MgCu2SiSe3Te(010) [Cm, No. 8], film thickness 12.2 Å | optPBE-vdW (remark: doubtful: it includes the strain energy of another functional's geometry) | surface energy: 0.57 J/m^2
MgCd3Te3Se [R3m] | DSH | calculated energy gap: 2.03 eV